Computed values

formula & case & functional & remark & result \\
\hline
Ge replacing Hf near the interface of an amorphous HfO₂ layer on amorphous SiO₂ & within a-HfO₂, 0.1 Å beyond interface 2, first shell of 7 O & HSE06 & one site in one model & net spin moment, q = -1 1 Bohr magnetons; shortest bond length of the Ge atom, to O, charge state -1 1.861 Å; IAO partial charge on Ge (charge state -1) 1.20 e; peak single-atom spin from Hirshfeld population analysis, on Ge, in the -1 charge state 0.47 Bohr magnetons \\
V_O near the a-SiO₂/1L-MoS₂ interface & within a-SiO₂, 4.1 Å beyond interface 1, first shell of 2 Si & HSE06+D3(BJ) & one site in one model & net spin moment, q = +1 1 Bohr magnetons; R_min(Si-Si) across the vacancy (charge +1) 3.89 Å; peak single-atom spin from Hirshfeld population analysis, on Si, in the +1 charge state 0.67 Bohr magnetons \\
vacant Ge site near the boundary between HfO₂ and a Ge(001) substrate & on the Ge side, 3.2 Å from interface 1 (HfO₂ on the top (001) face of Ge), site with 4 Ge nearest neighbors & HSE06 & one site in one model & net spin moment, q = +1 1 Bohr magnetons; R_min(Ge-Ge) across the vacancy (charge +1) 3.34 Å; peak single-atom spin from Hirshfeld population analysis, on Ge, in the +1 charge state 0.20 Bohr magnetons \\
As on Ga's site near the interface of Al2O3 on cation-terminated In0.5Ga0.5As(001) & 3.1 Å into the In0.5Ga0.5As from interface 1, the upper cation-terminated (001) face of In0.5Ga0.5As against Al2O3, at a site bonded to 4 As & HSE06 & one site in one model; the defect moves or rebonds away from this site & net spin moment, q = 0 0.00 Bohr magnetons; d(As–As), shortest bond of the As atom, q = 0 2.431 Å; IAO partial charge on As (charge state 0) 0.02 e \\
near-interface N vacancy complexed with 2 H atoms at Al₂O₃/GaN(0001) & Ga-face GaN(0001)/Al₂O₃, interface no. 1, 1.5 Å on the GaN side & HSE06 & one site in one model & net spin moment, q = -3 0.00 Bohr magnetons \\
N replacing O near the interface of an amorphous SiO₂ layer on amorphous InGaZnO₄ & layer: amorphous SiO₂, distance from interface 1: 0.3 Å, bonded atoms: 1 In + 1 Si + 1 Zn & HSE06 & one site in one model & net spin moment, q = +2 1 Bohr magnetons; shortest bond length of the N atom, to O, charge state +2 1.306 Å; IAO partial charge on N (charge state +2) -0.50 e; peak single-atom spin from Hirshfeld population analysis, on O, in the +2 charge state 0.46 Bohr magnetons \\
C dangling bond (backed by three Si, a C adatom over a second-layer C) with added SH near the interface of SiO2 on the polar faces of 4H-SiC & 0.4 Å from interface 1 on the amorphous SiO₂ side, Si-face (0001) 4H-SiC/SiO₂ interface & HSE06 & one site in one model; its depth differs with its charge & net spin moment, q = 0 0.00 Bohr magnetons \\
Ge dangling bond (backed by three Si) with added OH near the interface of SiO2 on relaxed Si0.75Ge0.25(001) & d_int = 0.6 Å (in Si₀.₇₅Ge₀.₂₅, from interface #2) & HSE06 & one site in one model & net spin moment, q = 0 0.00 Bohr magnetons \\
near-interface V_O plus F for SiO₂ on Si(001) (interface model 3) & 0.4 angstroms inside the SiO₂ (amorphous) from interface 1 & HSE06 & one site in one model; the passivant doesn't stay bonded at the defect; its rebonding leaves an atom further out short of a bond; its depth differs with its charge & net spin moment, q = 0 1 Bohr magnetons; shortest bond length of the F atom, to Si, charge state 0 1.574 Å; IAO partial charge on F (charge state 0) -0.54 e; peak single-atom spin from Hirshfeld population analysis, on Si, in the 0 charge state 0.54 Bohr magnetons \\
Ga vacancy with added H near the interface of amorphous HfO₂ on amorphous InGaZnO₄ & 1.0 angstroms inside the InGaZnO₄ (amorphous) from interface 1 & HSE06 & one site in one model; the defect moves or rebonds away from this site & net spin moment, q = -2 0.00 Bohr magnetons; shortest bond length of the H atom, to O, charge state -2 0.969 Å; IAO partial charge on H (charge state -2) 0.38 e \\
O vacancy near the amorphous SiO₂/β-Ga₂O₃(-201) interface & within a-SiO₂, 1.3 Å beyond interface 2, first shell of 2 Si & HSE06 & one site in one model & net spin moment, q = +1 1 Bohr magnetons; R_min(Si-Si) across the vacancy (charge +1) 5.35 Å; peak single-atom spin from Hirshfeld population analysis, on Si, in the +1 charge state 0.67 Bohr magnetons \\
an O vacancy with added S near the interface of amorphous ZrO2 on amorphous Al2O3 & 0.1 Å into the amorphous Al2O3 from interface 1 & HSE06 & one site in one model & net spin moment, q = +2 0.00 Bohr magnetons; shortest bond length of the S atom, to O, charge state +2 1.695 Å; IAO partial charge on S (charge state +2) 0.21 e \\
W-substitutional P in freestanding ML 2H-WSe₂ & - & HSE06 & the spin is unsure; such sites, shapes and spins missed their lab check & total spin magnetization for charge state +1 2 Bohr magnetons \\
Se_S in free-standing puckered monolayer SnS & - & HSE06 & such sites, shapes and spins missed their lab check & total spin magnetization for charge state +2 0.0 Bohr magnetons; d_NN(Se–Sn), q = +2 2.62 Å; Bader charge on Se (q = +2) -0.80 e; total spin magnetization for charge state +1 1 Bohr magnetons; d_NN(Se–Sn), q = +1 2.71 Å; Bader charge on Se (q = +1) -0.84 e \\
N vacancy near the Si₃N₄/GaN interface, polar faces of GaN & 0.8 Å into the GaN from interface 2 (N-face (000-1) GaN against Si₃N₄), site bonded to 3 Ga + 1 Si & HSE06 & one site in one model & net spin moment, q = 0 1 Bohr magnetons; smallest Si-Ga spacing across the vacancy for defect charge 0 2.52 Å; peak single-atom spin from Hirshfeld population analysis, on Ga, in the 0 charge state 0.17 Bohr magnetons \\
near-interface O_i at the GaN(0001)/Al₂SiO₅ interface & 1.3 Å into a-Al₂SiO₅ from interface 2, N-face GaN(000-1)/a-Al₂SiO₅, bonded to 2 Al + 1 Si for q = +2, to 3 Al for q = -2 & HSE06 & one site in one model; the defect moves or rebonds away from this site & net spin moment, q = 0 0.00 Bohr magnetons; shortest bond length of the O atom, to Si, charge state 0 1.617 Å; IAO partial charge on O (charge state 0) -0.89 e \\
F_S in freestanding 1L MoS₂ (2H phase, biaxial strain ε = −2%) & - & HSE06 & such sites, shapes and spins missed their lab check & total spin magnetization for charge state +1 0.0 Bohr magnetons; d_NN(F–Mo), q = +1 2.16 Å; Bader charge on F (q = +1) -0.71 e; total spin magnetization for charge state 0 1 Bohr magnetons; d_NN(F–Mo), q = 0 2.12 Å; Bader charge on F (q = 0) -0.73 e \\
Ga vacancy with added 2 H near the interface of pseudomorphic Al0.25Ga0.75N on GaN(0001) & 4.2 Å into the Al0.25Ga0.75N from interface 1, the Ga face, (0001), of GaN against Al0.25Ga0.75N & HSE06 & one site in one model; a broken-symmetry spin state & net spin moment, q = +1 0.00 Bohr magnetons; peak single-atom spin from Hirshfeld population analysis, on N, in the +1 charge state 0.74 Bohr magnetons \\
a Ga vacancy near the interface of SiO2 on the polar faces of Al0.25Ga0.75N & 1.2 Å into the Al0.25Ga0.75N from interface 2, the N face, (000-1), of Al0.25Ga0.75N against SiO2, at a site bonded to 4 N & HSE06 & one site in one model & net spin moment, q = +1 0.00 Bohr magnetons; R_min(N-N) across the vacancy (charge +1) 1.23 Å \\
interstitial H near the a-HfO₂/a-Al₂O₃ interface & depth of 2.7 Å in amorphous HfO₂ from interface 1, 1 O neighbor(s) in charge state +1, 2 Hf neighbor(s) in charge state -1 & HSE06 & one site in one model; the H stays a proton, with its electrons on the stack's own atoms & net spin moment, q = 0 1 Bohr magnetons; shortest bond length of the H atom, to O, charge state 0 1.004 Å; IAO partial charge on H (charge state 0) 0.28 e; peak single-atom spin from Hirshfeld population analysis, on Hf, in the 0 charge state 0.26 Bohr magnetons \\
aluminum substituting for indium together with added fluorine near the amorphous HfO₂/amorphous In₂O₃ interface & 3.0 angstroms inside the In₂O₃ (amorphous) from interface 1 & HSE06 & one site in one model & net spin moment, q = +1 0.00 Bohr magnetons \\
O vacancy near the o-Hf₀.₅Zr₀.₅O₂(100)/a-Al₂O₃ interface & within a-Al₂O₃, 5.1 Å beyond interface 2, first shell of 3 Al & HSE06 & one site in one model & net spin moment, q = +2 0.00 Bohr magnetons; R_min(Al-Al) across the vacancy (charge +2) 3.31 Å \\
one F atom on free-standing graphene with a divacancy & at its landing site & RPBE-D3(0) on r²SCAN+rVV10 geometries & the spin state depends on the k-mesh & total magnetic moment 0.00 Bohr magnetons \\
S-substituted N dangling bond (two Si neighbours) near the Si₃N₄/Si(001) interface & 0.4 angstroms inside the Si₃N₄ (amorphous) from interface 1 & HSE06 & one site in one model; its depth differs with its charge & net spin moment, q = +1 1 Bohr magnetons; shortest bond length of the S atom, to N, charge state +1 1.779 Å; IAO partial charge on S (charge state +1) 0.05 e; peak single-atom spin from Hirshfeld population analysis, on Si, in the +1 charge state 0.46 Bohr magnetons \\